Q: What does EAM (force field) give for Co7Fe in Fmmm, No. 69 (ε_biax = -3% in the (010) plane)?
A: The strain-induced change in total energy is 9.975 meV per atom and the mean in-plane normal stress in the tension-positive convention is -5.546 GPa.

Task: estimate the PBEsol result for CaCu2ZrS4 in Pc (+2.4% biaxial strain in the (100) plane).
Answer: a 6.132 Å, lattice parameter b 6.938 Å, c-axis length 6.664 Å, mass density 4.559 g/cm³, average distance from each atom to its closest neighbor 2.354 Å and minimum first-shell coordination distance d_min of Zr 2.544 Å

Task: estimate the PBE result for AlFeHf in Amm2, No. 38.
Answer: a 8.286 Å, lattice parameter b 5.121 Å and c-axis length 8.779 Å

Task: estimate the vdW-DF-C09 result for ScHfLaKO6 in F-43m, No. 216.
Answer: DOS within ~0.2 eV of EF 0.609 states/eV per atom

Task: estimate the PBE result for GeSi2 in I-4m2 (+1% uniaxial strain along [001]) (remark: without LO-TO splitting).
Answer: maximum zone-center phonon frequency (no LO-TO splitting) 466 1/cm

Q: What does PBEsol give for Al2GaInN4 in P-6m2, No. 187 (at a pressure of 6 GPa)?
A: The mean atomic volume is 11.2 A^3/atom.

Q: What does PBEsol give for Al4Ga3ScN8 in Cm, No. 8?
A: The formation energy from the elements is -1.17 eV/atom.

Task: estimate the PBEsol result for SnCdMgGeO6 in R3, No. 146 (uniaxial ε_[1-100] = +2%, ε⊥ = 0).
Answer: directionally averaged hole effective mass (harmonic mean) 2.028 m0, strain-induced change in total energy 4.207 meV per atom and tension-positive uniaxial stress 6.029 GPa

Task: estimate the WC result for AgRbO in I4/mmm, No. 139 (starting from the I-4m2 structure) (remark: doubtful: it includes the strain energy of another functional's geometry).
Answer: energy difference ΔE with respect to the I4/mmm phase 0.01 meV per atom

Task: estimate the HSE06 result for SnHfO4 in P-4m2, No. 115 (at the lattice parameters of HfTiO4).
Answer: theoretical electronic band gap 3.59 eV

Task: estimate the PBE result for GaInSc3N5 in Cm, No. 8 (remark: doubtful: it includes the strain energy of another functional's geometry).
Answer: formation energy from the elements -1.24 eV/atom

Q: What does EAM (force field) give for AgCuAl3 in R3m?
A: The bulk modulus B0 is 101 GPa.